First-principles data

Formula	Symmetry	System	Functional	Machine-learning force field (MLFF) adsorption energy ΔE_ads of Cl at a geometry relaxed only with the MLFF [eV]	MLIP adsorption energy of OH at the MLIP-relaxed geometry, without DFT relaxation [eV]	MLIP-predicted ΔE_Cl* − ΔE_OH* on a structure relaxed with the MLIP only [eV]
tetragonal CuMn₂O₄	No. 141	(110) face	learned potential, on a structure that it relaxed and DFT didn't	-0.36	0.66	-1.02